PBEsol+SOC predicts that monoclinic AgCr2CuS6Sb (C2) (remark: doubtful: it includes the strain energy of another functional's geometry) has a mixing energy relative to Cr2Ag2SbS6 and Cr2Cu2SbS6 in the C2/m structure of 6.997 meV per atom.